Calculated properties

We ran DFT-LDA on B4 magnesium monoxide(11-20) (film thickness 6.6 Å) and found that its electron affinity χ is 3.00 eV. In the lab, MgO (Fm-3m) shows an electron affinity of 1 eV.
When GaTeCl (space group Pnnm) is calculated with PBE+D3(BJ), the hole effective mass (harmonic mean over directions) is 0.352 mₑ.
We ran GGA-PBE on a (11-20) slab of zirconium(IV) carbide (ZrC) (space group R3m) (film thickness 9.9 Å) and found that its E_vac − EF is 2.95 eV. Experiment gives ZrC (Fm-3m) a work function of 3.8 eV.
When a neutral Se-on-S antisite in SnZnSSe (space group R3m) (28-atom cell, from the pure elements) is calculated with DFT-LDA (remark: doubtful: it includes the strain energy of another functional's geometry), the E_f is 0.30 eV.
When a Si-for-Ge substitution in Ge3C5 (space group P-43m) (1 in every 24 substituted) is calculated with DFT-LDA (remark: doubtful: it includes the strain energy of another functional's geometry), the ΔE_sub is -1.36 eV.
When a (110) slab of hafnon (hafnium(IV) silicate) (film thickness 7.0 Å) is calculated with DFT-LDA, the IP is 8.09 eV.
We ran r2SCAN+D3(BJ)-ATM on a sheet of NbSe2 (space group P63/mmc) (3 layers) and found that its energy of cleavage is 0.34 J/m^2.
We ran HSE06@PBE on MgCd2S3(11-20) (space group P3m1) (film thickness 6.1 Å) and found that its electron affinity χ is 3.52 eV.